Computed values

Co2 Mg1 Zr1 (Fm-3m, cubic), (110) biaxial strain, ε = +3%; PET-OMat-S (machine-learned potential); volume: 15.2 Å³/atom
HgZn3S2Se2 (Pmm2); HSE12s; bulk modulus: 66 GPa
ordered Hf$_{0.25}$Zr$_{0.75}$Si$_2$ (P-1, triclinic); PET-MAD-S 1.6 (machine-learned potential); volume: 16.6 Å³/atom
2H-WTe$_2$, +1.5% [11-20] uniaxial strain, lateral dimensions fixed; hybrid DFT (HSE06) (remark: doubtful); onset of strong absorption (10 per μm): 1.672 eV
Pb4 S6 Se1 Sn3 (Cm, monoclinic); hybrid DFT (HSE06); theoretical band gap: 0.44 eV
MgAlInSiO6 (R3); DFT (r2SCAN); hole mass (harmonic mean over directions): 2.082 m_e
Cd3 Mg1 Se1 Te3 (Amm2, orthorhombic); GAM; hole mass (harmonic mean over directions): 0.235 m_e
O11 Sr4 Zr4 (Amm2, orthorhombic); DFT (r2SCAN); volume: 14.7 Å³/atom
Mg2 O1 Sc6 (Fm-3m, cubic), (001) biaxial strain, ε = -2.4%; MACE-MPA-0 (machine-learned potential); energy relative to the unstrained cell: 5.357 meV/atom; mean in-plane stress, positive in tension: -1.831 GPa
Co6 Cu2 Ir1 Ru6 (Cm, monoclinic), under uniaxial strain of +0.8% in the [001] direction; HISS (remark: not the ground state); net magnetic moment: 1.47 μB/atom
TaAu (Cmme); DFT (r2SCAN); density of states within about 0.2 eV of the Fermi level: 0.668 states/eV per atom; mean Fermi velocity: 5.052 10⁵ m/s; shear modulus (Hill average): 31.80 GPa; Young's modulus (Hill average): 90.27 GPa; Poisson's ratio (Hill average): 0.419; longitudinal speed of sound in a polycrystal: 3.586 km/s
Nb2 Pt1 V3 (Cmmm, orthorhombic); DFT (r2SCAN); volume: 15.1 Å³/atom